r2SCAN + harmonic transition-state theory run on V_O defect in the interface region of Al2O3 on Al0.25Ga0.75N(0001), 1.7 Å into the amorphous Al2O3 from interface 2, the N face, (000-1), of Al0.25Ga0.75N against Al2O3, total charge +1, reaction: H in the O vacancy → the vacancy + H on a nearby anion (remark: one path at one site in one model; a higher saddle may be missing; only H's modes are counted, with one too many at the saddle; no tunnelling; not checked against measurements) finished: deuterium kinetic isotope effect (kH/kD) on the forward rate constant at 125 °C = 0.4, deuterium kinetic isotope effect (kH/kD) on the forward rate constant at 400 °C = 0.6
r2SCAN + harmonic transition-state theory run on regular O atom near the interface of Al2O3 on cation-terminated In0.5Ga0.5As(001), 0.8 Å into the amorphous Al2O3 from interface 2, the lower cation-terminated (001) face of In0.5Ga0.5As against Al2O3, total charge +1, reaction: H in a bond of the channel → H on the interface's O (remark: one path at one site in one model; the bonds that change differ from those named; only H's modes are counted; no tunnelling; not checked against measurements) finished: deuterium kinetic isotope effect (kH/kD) on the forward rate constant at 125 °C = 2.3, deuterium kinetic isotope effect (kH/kD) on the forward rate constant at 400 °C = 1.8
r2SCAN + harmonic transition-state theory run on O vacancy in the near-interface region of SiO2 on polar-face 4H-SiC, 3.1 Å into the amorphous SiO2 from interface 1, the Si face, (0001), of 4H-SiC against SiO2, total charge 0, reaction: Si-Si + HF → Si-F + H-Si (remark: one path at one site in one model; only H's modes are counted, with one too many at the saddle; no tunnelling; not checked against measurements) finished: deuterium kinetic isotope effect (kH/kD) on the forward rate constant at 125 °C = 2.0, deuterium kinetic isotope effect (kH/kD) on the forward rate constant at 400 °C = 1.4, reverse H/D kinetic isotope effect at 125 °C = 1.7, reverse H/D kinetic isotope effect at 400 °C = 1.3
r2SCAN + harmonic transition-state theory run on an O vacancy near the interface of amorphous HfO2 on amorphous SiO2, 0.6 Å into the amorphous HfO2 from interface 2, total charge 0, reaction: the O vacancy + H2 → 2 H on its cations (remark: one path at one site in one model; only H's modes are counted, with one too many at the saddle; no tunnelling; not checked against measurements) finished: deuterium kinetic isotope effect (kH/kD) on the forward rate constant at 125 °C = 0.9, deuterium kinetic isotope effect (kH/kD) on the forward rate constant at 400 °C = 1.0, reverse H/D kinetic isotope effect at 125 °C = 0.7, reverse H/D kinetic isotope effect at 400 °C = 0.8